First-principles data

Within GGA-PBE, the point defect Ga_Al in Sc2InAl2N5 (space group R-3m, No. 166) (1 in every 8 substituted) is found to have a substitutional energy of 2.20 eV.